Simulation summary

formula & space group & system & functional & min. optical phonon freq. at Γ (imag. as negative) [1/cm] \\
\hline
AlGaAu₃Sb₅ & R3m & in the In₃GaAlSb₅ lattice & PET-OMAD-S (machine-learned potential) & 25.00 \\
Ni₅Hf & Cmmm & +3% biaxial (100) strain at constant perpendicular cell length & r²SCAN & 120.3 \\